First-principles data

Cl substituting for Si at the (011) twin boundary in MnP-type NiSi (1.51 solute atoms per nm²) was studied in r2SCAN (remark: not checked against measurements), where its energy of segregation from the same kind of site in bulk NiSi to the most stable site (negative if bound) equals -0.37 eV.